Simulation summary

According to HSE06, monoclinic Cd₂Zn₄STe₄Se (space group Cm, no. 8) has a formation energy per atom of -0.65 eV per atom.

According to DSH, rhombohedral Ca₃MoO₆ (space group R3̄, no. 148) has a theoretical largest eigenvalue gap in the neighborhood of the Fermi level of 5.346 eV and a theoretical occupied-unoccupied gap of 5.346 eV.

According to PBEsol, the V(Ti)× defect in triclinic MgTiO₃ (space group P1̄, no. 2) (30-atom host supercell, chemical potentials taken from the elemental phases) has an E_f of 15.48 eV.

At the BEEF-vdW level, the Ga(B) defect in hexagonal LaNi₄B (space group P6/mmm, no. 191) (1-in-6 replacement) (remark: doubtful: it includes the strain energy of another functional's geometry) shows a substitution energy of 1.01 eV.

According to SevenNet-l3i5 (machine-learned potential), TlTaF6 (space group Fm-3m) has a cell volume per atom of 26.3 Å3/atom.

At the PBEsol level, Co3Ni2 (space group R-3m) shows a length of lattice vector a of 2.447 Å, a cell parameter along the c axis of 30.06 Å, a density of 9.405 g/cm^3, an average nearest-neighbor distance of 2.446 Å and a min. internuclear distance of 2.445 Å.

At the PBEsol level, the Ga(Sn)× defect in monoclinic In₆GaSn₂ (space group C2/m, no. 12) (27-atom host supercell, chemical potentials taken from the elemental phases) shows an E_f of 0.15 eV.

At the PBEsol level, the V(Zn)× defect in cubic TiNbZn₄ (space group F4̄3m, no. 216) (cell size N_atoms = 24) shows an electronic DOS in a window of about ±0.4 eV centered on the Fermi energy of 1.016 states/eV per atom.